Computed values

crystal & space group & case & method & remark & result \\
\hline
tetragonal ThTa$_{9}$ & P4/nmm & - & r2SCAN & - & E$_{form}$ 0.05 eV atom⁻¹ \\
SrPdPb & Pnma & (010) surface & r2SCAN & - & vacuum work function 3.34 eV \\
C15 SmRu$_{2}$ & - & - & r2SCAN & 4f levels left out & calculated electronic band gap 0.00 eV \\
orthorhombic AlAsO$_{4}$ & Cmmm & - & HSE06 & - & calculated E$_{g}$ (direct) 3.62 eV \\
rhombohedral MgAl$_{2}$Se$_{4}$ & R$\bar{3}$m & - & r2SCAN & - & net magnetic moment μ 0.00 μB/atom \\
monoclinic ThTeI$_{2}$ & C2/m & - & r²SCAN+D4 & - & E$_{form}$ -1.42 eV atom⁻¹ \\
tetragonal La$_{2}$OsSiAs & P4/nmm & - & r2SCAN & - & E$_{form}$ -1.15 eV atom⁻¹ \\
hexagonal Ba$_{3}$AsN & P6$_{3}$/mmc & - & r²SCAN+rVV10 & - & volume per atom 29.8 Å³/atom \\
tetragonal ScIn(PO$_{4}$)$_{2}$ & I$\bar{4}$m2 & - & r2SCAN & - & E$_{form}$ -2.69 eV atom⁻¹ \\
triclinic Li$_{6}$Al$_{2}$GeO$_{8}$ & P$\bar{1}$ & - & r2SCAN & - & calculated E$_{g}$ (direct) 5.03 eV \\
PbMgI4 & C2/m & - & an optimally tuned hybrid (PBE-based) & - & tuned SR EXX fraction 40.3 %; Wannier function spread (tuning orbital) 3.54 Å² \\
BaErCuSe3 & Cmcm & - & PET-OMat corrected by r²SCAN, by classical dynamics & an upper limit & logarithm of the copper tracer diffusion coefficient D* (or its upper limit) in the pristine crystal at 600 K -8.26 log₁₀ of cm²/s \\
HoNiCuSi2 & P4/nmm & - & r2SCAN & 4f moments left out & net magnetic moment μ 0.00 μB/atom \\
GaSb doped to 10^17.8 cm⁻³ with beryllium and grown at 700 °C with the anion chemical potential a fraction 1 of the way from the anion-poor to the anion-rich limit & - & - & r²SCAN & - & log10 hole carrier concentration (cm-3) 17.93; solute supersaturation Δμ -1.04 eV \\
trigonal CaAl$_{2}$Si$_{2}$ & P$\bar{3}$m1 & face: (0 0 1) & PBEsol, with faces that a learned potential relaxed and DFT didn't & - & formation energy of a 5 nm nanoparticle from MLIP-relaxed slabs (no DFT relaxation) -0.152 eV atom⁻¹ \\
triclinic Cs$_{2}$Nb$_{2}$O$_{5}$S & P$\bar{1}$ & (010) facet & r²SCAN+rVV10 & - & valence band maximum below the vacuum level 4.03 eV \\